Calculated properties

Compound, Symmetry, System, Method, Remark, Result
Sn2GeSeTe2, P3m1, -, PBEsol, -, a 4.256 angstrom; c lattice constant 10.61 angstrom
Li2GaPTe, P4/mmm, -, PBE, -, a 3.622 angstrom; c lattice constant 7.803 angstrom; calculated density 3.928 g cm⁻³; avg. NN distance r_NN 2.581 angstrom; minimum interatomic distance 2.469 angstrom
PbSi2Ge3, I-4m2, "(100) slab, 6.2 Å film", PBE, -, surface energy γ 0.7 J/m2
orthorhombic tridymite (silica), C2221, "(110) slab, 4.4 Å film", PBE, -, avg. NN distance r_NN 1.648 angstrom; distance between the top and bottom atomic planes of the slab 2.292 angstrom; minimum interatomic distance 1.628 angstrom
ordered TiCl1.5Br1.5, Cm, "2D sheet, 2 layers", PBE+D3(BJ), doubtful, ionisation energy 5.1 eV
Ta2NiSe5, Cmcm, "sheet, 2 layers", PBE+D3(BJ), -, cleavage energy 0.5 J/m2
RuIr, R-3m, -, PBEsol, -, a 2.679 angstrom; c lattice constant 13.20 angstrom
NaCl-type sodium iodide, -, "(110) slab, 11.3 Å film", PBEsol, -, surface energy γ 0.2 J/m2